Within PBEsol on HSE06 geometries, the (Ca_Zr–V_O) defect complex in m-ZrO2 (S = 1/2 center of charge +1 and roughly C1 symmetry, on the O site coordinated by 3 Zr at 2.09 Å on average) (remark: this charge is never the stable one) is found to have a total spin population on the Ca atoms of 0.00 electrons, a total spin population on the O atoms of 1.03 electrons and a total spin population on the Zr atoms of -0.03 electrons.